According to PBEsol, vacancy-ordered double perovskite cesium tin(IV) iodide (-1% uniaxial strain along [001]) has an energy relative to the unstrained cell of 0.069 meV/atom and a uniaxial stress, positive in tension of -0.071 GPa.
At the PBEsol+SOC level, KLaSn$_2$O$_6$ in #123 (+2% biaxial strain in the (110) plane, other dimensions held) shows an energy relative to the unstrained cell of 11.91 meV/atom and a mean in-plane stress, positive in tension of 6.755 GPa.